Computed values

SG4 predicts that a Cu dopant on a Ga site in barium gold gallium germanide (BaAu₂GaGe) (space group No. 67) (1 in every 6 substituted) (remark: doubtful: it includes the strain energy of another functional's geometry) has a ΔE_sub of 0.98 eV. r2SCAN+rVV10 predicts that a Ga dopant on a Ge site in SnGeO₄ (space group No. 65) (1 in every 8 substituted) has a ΔE_sub of 1.27 eV. r2SCAN+SOC gives a Cd dopant on an Au site in YAuAl intermetallic (space group No. 62) (1 in every 8 substituted) (remark: doubtful: it includes the strain energy of another functional's geometry) a ΔE_sub of 1.58 eV. PET-MAD-S 1.6 (machine-learned potential) gives a Sn dopant on a Zr site (site 4 of 4) in zirconium telluride (Zr₅Te₆) (space group No. 164) (1 in every 15 substituted) a ΔE_sub of 2.43 eV. DFT-LDA gives a Pd dopant on a Cr site in cubic Laves phase NbCr₂ (1 in every 16 substituted) (remark: doubtful: it includes the strain energy of another functional's geometry) a ΔE_sub of 0.21 eV. DFT (r2SCAN) gives an Au dopant on an Ag site in Sc₄Ag₂CuAl intermetallic (space group No. 166) (1 in every 8 substituted) a ΔE_sub of -1.24 eV. PET-OMat-S (machine-learned potential) gives W substituting for Sc in ScS (space group P63/mmc) (1 in 18) a ΔE_sub of 3.85 eV. WC gives a Sn dopant on a Fe site in FeAl₆ intermetallic (space group No. 63) (1 in every 4 substituted) (remark: doubtful: it includes the strain energy of another functional's geometry) a ΔE_sub of 3.76 eV. r2SCAN+SOC gives a Sn dopant on an In site (site 2 of 2) in yttrium scandium indium nitride (Y₃Sc₂In₂N₇) (space group No. 44) (1 in every 4 substituted) (remark: doubtful: it includes the strain energy of another functional's geometry) a ΔE_sub of 0.75 eV. vdW-DF2 predicts that a Ga dopant on a Sn site in Pd₂AuSn intermetallic (space group No. 123) (1 in every 8 substituted) (remark: doubtful: it includes the strain energy of another functional's geometry) has a ΔE_sub of -0.37 eV. DFT (r2SCAN) predicts that an As dopant on a Si site (site 4 of 4) in SnGe₅Si₂ (space group No. 156) (1 in every 12 substituted) has a ΔE_sub of 0.47 eV. PET-OMat-S (machine-learned potential) predicts that a Ni dopant on an Ag site in calcium silver zinc silicide (CaAgZnSi₂) (space group No. 119) (1 in every 5 substituted) has a ΔE_sub of -0.89 eV.